WC predicts that Mg3BN3 in P4/mmm ((100) plane strained biaxially by -0.75%) has an E_strain of 1.177 meV/atom and an average in-plane stress (tensile positive) of -2.303 GPa.